| Compound | Case | Method | Remark | Result |
|---|---|---|---|---|
| free-standing (001) slab of polar orthorhombic (Pca21) HfO2 with 2 cation layers | bulk polarization along c, pristine surfaces, named by the polarization of the unrelaxed slab | r²SCAN+rVV10 | not checked against measurements; the film left that phase as it relaxed, and what it became depends on the search | mean bond length of O bound to 2 cations (at the polarization's negative face) 2.00 Å; mean Bader charge of O bound to 2 cations (at the polarization's negative face) -1.28 e; mean bond length of O bound to 3 cations (at the polarization's negative face) 2.07 Å; mean Bader charge of O bound to 3 cations (at the polarization's negative face) -1.30 e |
| unsupported 5-cation-layer Hf0.5Zr0.5O2 (111) slab cleaved from the centrosymmetric orthorhombic Pbcn phase | (hkl) in the 4.9 × 5.7 × 5.2 Å cell setting, Hf/Zr ordered in alternate planes, in-plane εxx = εyy = +3%, no adsorbates | r²SCAN+rVV10 | not checked against measurements; it may have no barrier to the lower form; only metastable | mean bond length of O bound to 2 cations (at the polarization's negative face) 1.98 Å; mean Bader charge of O bound to 2 cations (at the polarization's negative face) -1.25 e; mean bond length of O bound to 3 cations (at the polarization's negative face) 2.17 Å; mean Bader charge of O bound to 3 cations (at the polarization's negative face) -1.36 e |
| free-standing (100) slab of polar orthorhombic (Pca21) ZrO2 with 6 cation layers | c as the polar axis, uptake of 2 H2O per surface in a 26 Å² cell | r²SCAN+rVV10 | not checked against measurements | mean bond length of O bound to 2 cations (at the surface) 2.02 Å; mean Bader charge of O bound to 2 cations (at the surface) -1.26 e; mean bond length of O bound to 3 cations (at the surface) 2.14 Å; mean Bader charge of O bound to 3 cations (at the surface) -1.34 e; mean bond length of OH bound to 2 cations (at the surface) 2.21 Å; mean Bader charge of OH bound to 2 cations (at the surface) -0.70 e |